r²SCAN+rVV10 run on α-AlF3(01-12) decorated with a single added AlF3 unit, reaction Al* + 3 F* + 2 PEt3(g) → AlF3(PEt3)2(g) at the added Al atom (originally bonded to 5 F), in-plane supercell area: 1.92 nm2 (remark: not checked against measurements) finished: energy of the overall reaction per atom removed = 1.04 eV
HSE06-D3(BJ)//r²SCAN+rVV10 run on F-terminated m-HfO2(-111) (18.3 F nm⁻²), reaction Hf* + 4 F* + 2 pyridine(g) → Hf vacancy + HfF4(py)2(g) (py = pyridine) at a top Hf atom (originally bonded to 6 F; already out on the surface, 6.3 Å from its lattice site), rebuilt surface, 1.31 nm² simulation cell (remark: not checked against measurements; the surface has many rebuilt forms, and lower ones may exist; the surface is metastable, as it has a lower form) finished: energy of the overall reaction per atom removed = 0.34 eV
HSE06-D3(BJ)//r²SCAN+rVV10 run on (10-10) surface of LaCl3, reaction La* + 3 Cl* + 3 Hacnac(g) → La vacancy + La(acnac)3(g) + 3 HCl(g) (acnac = 4-iminopent-2-en-2-olate) at a top La atom (originally bonded to 8 Cl), in-plane supercell area: 1.96 nm2 (remark: r2SCAN+rVV10 missed its lab check on which materials etch) finished: energy of the overall reaction per atom removed = 5.47 eV